{"formula": "rhombohedral MgLaPdAg", "sg": "R3m", "case": "(11-20) surface, 4.6 Å thick film", "xc": "PET-OMAD-S (machine-learned potential)", "surface energy σ [J/m2]": 0.89}